Simulation summary

* an N vacancy near the interface of SiO2 on Si3N4 (model 2), 4.9 Å into the amorphous Si3N4 from interface 2, at a site bonded to 3 Si: HSE06 (remark: one site in one model; this method missed its lab check; includes rebonding) ΔQ (+1/-1) 7.1 amu^½ Å